{"compound": "rock-salt ScAs", "space_group": "Fm-3m", "system": "(100) surface", "method": "r2SCAN+rVV10", "specific surface energy [J m-2]": 0.9}
{"compound": "Pnma Nb2C(201) on R-3 BaSnF6(11-20)", "method": "r2SCAN+rVV10 with HSE06 band edges", "remark": "this method failed a lab check: a barrier's change between two metals on one substrate", "ΦBn [eV]": 0.403, "ΦBp [eV]": 7.35}
{"compound": "I41md TaAs(101) on P63mc GaN(10-10), fit 2", "method": "r2SCAN+rVV10", "remark": "this method failed a lab check: work of separation", "separation work [J m-2]": 1.79}
{"compound": "junction between PbTiO3 and SrHf0.25Sn0.75O3 on GdScO3(001)", "method": "a dielectric-dependent hybrid + spin-orbit coupling", "valence-band edge of PbTiO3 above that of SrHf0.25Sn0.75O3 [eV]": 1.79, "calculated band gap Eg of PbTiO3 [eV]": 2.42, "calculated band gap Eg of SrHf0.25Sn0.75O3 [eV]": 5.60}
{"compound": "P4/mmm FePd(001) on P63mc GaN(11-20)", "method": "r2SCAN+rVV10", "remark": "this method failed a lab check: work of separation", "separation work [J m-2]": 2.31}
{"compound": "film of P-4m2 InGaAs2(100) [zincblende (110)] on P6_3/m Ba4Ta2O9(10-10)", "method": "r2SCAN+rVV10", "separation work [J m-2]": 0.694, "closest atomic contact across the interface [angstrom]": 2.14, "interface dipole potential step ΔV [eV]": 1.97}
{"compound": "tetragonal Re20Zn3Al7", "space_group": "No. 123", "method": "r2SCAN", "mass per unit volume [g cm⁻³]": 16.00, "Fermi-level density of states [per eV per atom]": 0.47}
{"compound": "Pm-3m SmRh(110)/F-43m AlSb(110) Schottky contact", "method": "r2SCAN+rVV10 with HSE06 band edges", "remark": "this method failed a lab check: a barrier's change between two metals on one substrate; 4f levels left out", "ΦBn [eV]": 0.791, "ΦBp [eV]": 0.763}
{"compound": "Tl3Sr2YO8", "space_group": "P21/m", "method": "HSE06", "calculated smallest valence-to-conduction band separation at the same k-point [eV]": 2.09}
{"compound": "film of R-3c GaF3(01-12) on I-42d CuInSe2(101)", "method": "r2SCAN+rVV10", "separation work [J m-2]": 0.536, "closest atomic contact across the interface [angstrom]": 2.21, "interface dipole potential step ΔV [eV]": 1.89}
{"compound": "film of P-31m CaSb2O6(10-12) on I-4 ZnGa2S4(100), coincidence cell 2", "method": "r2SCAN+rVV10", "separation work [J m-2]": 0.541, "closest atomic contact across the interface [angstrom]": 1.81, "interface dipole potential step ΔV [eV]": -0.310}
{"compound": "film of Fm-3m Pd(111) on P-1 In4Sn3O12(001)", "method": "r2SCAN+rVV10", "closest atomic contact across the interface [angstrom]": 2.05, "interface dipole potential step ΔV [eV]": -0.303}
{"compound": "orthorhombic NdPtAl", "space_group": "No. 62", "method": "r2SCAN", "volume per atom [A^3/atom]": 21}
{"compound": "film of Fm-3m Co2MnSn(100) on Fm-3m CaS(100)", "method": "r2SCAN+rVV10", "remark": "this method failed a lab check: work of separation", "separation work [J m-2]": 1.17}
{"compound": "film of Fm-3m Co2FeAl(100) on Fm-3m LiCl(100)", "method": "r2SCAN+rVV10", "closest atomic contact across the interface [angstrom]": 2.50, "interface dipole potential step ΔV [eV]": 0.983}
{"compound": "film of P-3m1 Ta2C(0001) on F-43m BP(111)A, coincidence cell 3", "method": "r2SCAN+rVV10", "remark": "this method failed a lab check: work of separation", "separation work [J m-2]": 4.79}
{"compound": "junction between HgZnTe (Hg content 68.75%) and HgMgTe (Hg content 56.25%) on CdTe(001)", "method": "HSE06 + spin-orbit coupling", "conduction-band edge of Hg0.5625Mg0.4375Te above that of Hg0.6875Zn0.3125Te [eV]": 0.422, "valence-band edge of Hg0.6875Zn0.3125Te above that of Hg0.5625Mg0.4375Te [eV]": 0.369, "calculated band gap Eg of Hg0.6875Zn0.3125Te [eV]": 0.176, "calculated band gap Eg of Hg0.5625Mg0.4375Te [eV]": 0.968}
{"compound": "P4_2/mnm TiO2(100)/P6_3/m Si3N4(11-20) heterostructure, coincidence cell 3", "method": "r2SCAN+rVV10 with HSE06 band edges", "valence-band edge of TiO2 above that of Si3N4 [eV]": -0.412, "conduction-band edge of TiO2 above that of Si3N4 [eV]": -2.83}
{"compound": "ZrSeS on MoSe2", "method": "r2SCAN+rVV10 with HSE06 band edges", "remark": "this method failed a lab check: barrier for holes", "valence-band edge of MoSe2 above that of ZrSeS [eV]": 0.597}
{"compound": "P-6m2 GaSe(0001)/P-3m1 SnS2(0001) heterostructure", "method": "r2SCAN+rVV10 with HSE06 band edges", "valence-band edge of GaSe above that of SnS2 [eV]": 1.88, "conduction-band edge of GaSe above that of SnS2 [eV]": 1.38}
{"compound": "junction between SiGe (Ge content 62.5%) and GeSn (Sn content 9.375%) on Si0.25Ge0.75(110)", "method": "HSE06 + spin-orbit coupling", "conduction-band edge of Ge0.90625Sn0.09375 above that of Si0.375Ge0.625 [eV]": -0.149, "valence-band edge of Si0.375Ge0.625 above that of Ge0.90625Sn0.09375 [eV]": -0.558, "calculated band gap Eg of Si0.375Ge0.625 [eV]": 0.962, "calculated band gap Eg of Ge0.90625Sn0.09375 [eV]": 0.255}
{"compound": "Fm-3m RbI(110) on Pnma BaI2(101), fit 3", "method": "r2SCAN+rVV10 with HSE06 band edges", "valence-band edge of RbI above that of BaI2 [eV]": -0.175, "conduction-band edge of RbI above that of BaI2 [eV]": 0.534}
{"compound": "Fm-3m LiI(110)/P4mm BaTiO3(100) heterostructure", "method": "r2SCAN+rVV10 with HSE06 band edges", "valence-band edge of LiI above that of BaTiO3 [eV]": 2.64, "conduction-band edge of LiI above that of BaTiO3 [eV]": 4.32}
{"compound": "orthorhombic Mg2Ir2Si", "space_group": "No. 71", "method": "PBEsol", "volume per atom [A^3/atom]": 16}